FePtNi4 (Cmmm), +1.5% biaxial strain in the (100) plane; EAM (force field); average volume per atom 11.4 Å³/atom
BSe (P-3m1); SCAN+rVV10; average volume per atom 16.6 Å³/atom
Ti8NiCu3 (P4/mmm); GGA-PBEsol; average volume per atom 14.7 Å³/atom
ScGe2SbTe5 (P3m1); rev-vdW-DF2; average volume per atom 29.2 Å³/atom
Sr4In3AuN4 (I4mm); r²SCAN; average volume per atom 20.1 Å³/atom
LaCoPtSi2 (P4/nmm), no spin; r²SCAN; average volume per atom 17.2 Å³/atom
SiAs (Pnnm), at 8 GPa; HSEsol; average volume per atom 17.9 Å³/atom
In2TiSe3 (P2_1/m); r2SCAN+rVV10; average volume per atom 24.7 Å³/atom